{"compound": "Cr5AlSi4", "space_group": "P4/mmm", "method": "PET-OMat-S (machine-learned potential)", "polycrystalline shear modulus in the Voigt-Reuss-Hill approximation [GPa]": 34.48, "isotropic Young's modulus in the Voigt–Reuss–Hill (VRH) scheme [GPa]": 95.00, "elastic tensor component C11 [GPa]": 177.0, "elastic tensor component C12 [GPa]": 121.0, "elastic tensor component C13 [GPa]": 108.5, "elastic tensor component C33 [GPa]": 147.2}
{"compound": "In8PdCe2", "space_group": "P4/mmm", "system": "under uniaxial strain of -3% in the [100] direction", "method": "DFT-r2SCAN", "electronic density of states near the Fermi level (within about 0.4 eV) [states/eV per atom]": 0.837, "near-EF spin polarization [%]": 48.99, "maximum local spin moment [Bohr magnetons]": 0.867}
{"compound": "V2NiCoSb4", "space_group": "P-3m1", "method": "SevenNet-l3i5 (machine-learned potential)", "E_form [eV per atom]": -0.04}
{"compound": "SnGe12C3", "space_group": "Pm", "method": "GFN1-xTB (tight binding)", "volume per atom [Å^3/atom]": 20.1}